Calculated properties

Task: estimate the DFT (r2SCAN) result for a Zn atom (bonded to 4 O; 3.83 Å from the defect) at interstitial H (charge +1; as a hydroxyl; nearest metals Zn at 2.3 Å, Ga at 2.5 Å, Zn at 2.6 Å, Ga at 2.7 Å and Zn at 3.4 Å) in non-crystalline InGaZnO4 (remark: not checked against measurements; a learned potential made the glass; without the cell's charged background, about 0.2 eV higher per unit of positive charge; with the core hole its sign may differ).
Answer: initial-state Zn 1s core-level binding energy shift relative to the Zn average in the defect-free film -0.01 eV and change in the atom's initial-state Zn 1s binding energy on introducing the defect 0.04 eV